{"formula": "rhombohedral Ti₂CO", "sg": "#166", "case": "(101̄0) facet, thickness t = 4.3 Å", "xc": "GGA-PBEsol", "density of states within about 0.2 eV of the Fermi level [states/eV per atom]": 0.709}
{"formula": "D022 VPt₃", "xc": "GGA-PBEsol", "density of states within about 0.2 eV of the Fermi level [states/eV per atom]": 0.925, "mean Fermi velocity [10⁵ m/s]": 3.089, "spin polarisation near the Fermi level [%]": 27.73, "largest spin moment on one atom [μB]": 0.512, "experimental value": "VPt3 (phase not stated): ordered moment 1 μB (for V, 1.7 K, atomically ordered)"}
{"formula": "trigonal GeSi₄C", "sg": "#156", "case": "(112̄0) facet, thickness t = 7.2 Å", "xc": "GGA-PBE", "density of states within about 0.2 eV of the Fermi level [states/eV per atom]": 0.233}
{"formula": "HfMoSi", "sg": "Pnma", "case": "(001) surface, 16.3 Å film", "xc": "GGA-PBEsol", "density of states within about 0.2 eV of the Fermi level [states/eV per atom]": 0.519}